Q: What does DFT-PBEsol give for phosphorus substituting for nitrogen (site 1 of 2) in In5N3As2 in R-3m, rhombohedral (dopant: P, 11.1%) (remark: doubtful: the cells may differ in a second way, such as a distortion that only some of them made, so their differences needn't come from the stated change)?
A: The lattice parameter along the a axis is 3.501 Å, the c-axis length is 47.75 Å, the average bond length at the dopant site (6 nearest neighbors) is 2.633 Å and the relative change in volume per atom is 3.600 %.

Q: What does DFT-r2SCAN give for V substituting for In in rock-salt InSe in Fm-3m (12.5% V)?
A: The lattice parameter along the a axis is 5.815 Å, the average bond length at the dopant site (6 nearest neighbors) is 2.664 Å and the relative change in volume per atom is -2.358 %.

Q: What does DFT-HSE06 give for Tl2ZnSnS4 in C2, monoclinic?
A: The lattice parameter along the a axis is 9.634 Å, the lattice parameter b is 8.869 Å, the c-axis length is 7.044 Å, the volumetric mass density is 5.415 g cm⁻³, the average distance from each atom to its closest neighbor is 2.569 Å and the average nearest-neighbor distance around Zn (CN = 2) is 2.349 Å.

Task: estimate the DFT-r2SCAN result for zirconium substituting for strontium (site 1 of 2) in Sr2CuGa in R3m, rhombohedral (sublattice concentration 1/14).
Answer: lattice parameter along the a axis 4.344 Å, c-axis length 24.12 Å, average bond length at the dopant site (6 nearest neighbors) 2.775 Å and relative change in volume per atom -2.215 %

Q: What does DFT-PBEsol give for sulvanite-type copper vanadium selenide?
A: The lattice parameter along the a axis is 5.518 Å.
Experimentally, it has a = 5.569 Å (sulvanite type).

Q: What does DFT-r2SCAN give for delta-Al3Ni2?
A: The lattice parameter along the a axis is 3.996 Å and the c-axis length is 4.886 Å.
When Al3Ni2 (P-3m1) is measured, a = 4.04 Å (δ, hP5).

Task: estimate the DFT-r2SCAN result for B48C11As in Cm.
Answer: lattice parameter along the a axis 10.38 Å, lattice parameter b 11.25 Å and c-axis length 8.809 Å

Task: estimate the DFT-r2SCAN result for Mg2Y3Al in P-3m1.
Answer: lattice parameter along the a axis 5.276 Å and c-axis length 6.472 Å

Task: estimate the DFT-HSE06 result for CsO3Br in R3m, rhombohedral.
Answer: lattice parameter along the a axis 6.577 Å and c-axis length 8.535 Å
Experimentally, CsO3Br (R3m) has a = 6.507, c = 8.232 Å.

Task: estimate the r²SCAN+D3(BJ) result for 1T-silicon ditelluride.
Answer: lattice parameter along the a axis 3.778 Å and c-axis length 6.743 Å

Q: What does DFT-r2SCAN give for MgTiIrAl in F-43m?
A: The lattice parameter along the a axis is 6.215 Å, the volumetric mass density is 8.061 g cm⁻³, the average distance from each atom to its closest neighbor is 2.691 Å and the shortest nearest-neighbor distance is 2.691 Å.

Q: What does DFT-PBEsol give for K substituting for Ba in BaCO3 in Ama2 (1 in 6)?
A: The lattice parameter along the a axis is 9.301 Å, the lattice parameter b is 7.135 Å, the c-axis length is 4.908 Å, the average bond length at the dopant site (6 nearest neighbors) is 2.761 Å and the relative change in volume per atom is 2.068 %.

Q: What does DFT-r2SCAN give for Rh2AgSn2 in P4/mbm, tetragonal?
A: The lattice parameter along the a axis is 7.571 Å, the c-axis length is 3.077 Å, the volumetric mass density is 10.38 g cm⁻³, the average distance from each atom to its closest neighbor is 2.713 Å and the shortest nearest-neighbor distance is 2.660 Å.

Q: What does DFT-r2SCAN give for Nb2AuC in Cmcm, orthorhombic?
A: The lattice parameter along the a axis is 3.167 Å, the lattice parameter b is 5.481 Å, the c-axis length is 13.80 Å, the volumetric mass density is 10.94 g cm⁻³, the average distance from each atom to its closest neighbor is 2.361 Å and the average nearest-neighbor distance around Au (CN = 12) is 3.039 Å.

Task: estimate the DFT-r2SCAN result for iridium substituting for germanium in A15 niobium-germanium (dopant: Ir, 25%).
Answer: lattice parameter along the a axis 5.143 Å, average bond length at the dopant site (12 nearest neighbors) 2.898 Å and relative change in volume per atom -0.228 %

Q: What does DFT-PBEsol give for Bi substituting for In (site 2 of 2) in InSb-IV in Cmcm (1 in 12)?
A: The lattice parameter along the a axis is 6.051 Å, the lattice parameter b is 6.157 Å, the c-axis length is 17.90 Å and the relative change in volume per atom is 1.985 %.